Calculated properties

In3Y4BN8 in P3m1 by HLE17 => hole mass (harmonic mean over directions) 0.316 m_e
Zn2Sc3AlO8 in R-3m by DFT (r2SCAN) => hole mass (harmonic mean over directions) 1.018 m_e
LaYCN2O2 in P3m1 by LAK => hole mass (harmonic mean over directions) 2.160 m_e
TiSnPt2S8 in C2/m by DFT (PBEsol) (remark: doubtful) => hole mass (harmonic mean over directions) 0.598 m_e
C28H26Pb2 in P-1 by r2SCAN+D3(BJ) (remark: doubtful) => hole mass (harmonic mean over directions) 3.350 m_e
InGaSSe in R3m, -1.6% biaxial strain parallel to (0001) by rVV10 => hole mass (harmonic mean over directions) 0.164 m_e, energy relative to the unstrained cell 3.900 meV/atom, mean in-plane stress, positive in tension -1.529 GPa
In2BAl2N5 in I-4m2 by DFT (r2SCAN) (remark: doubtful) => hole mass (harmonic mean over directions) 0.504 m_e
ordered WSe0.25Te1.75 in Pm, uniaxial [100] strain of +1.6% by DFT-LDA => hole mass (harmonic mean over directions) 1.193 m_e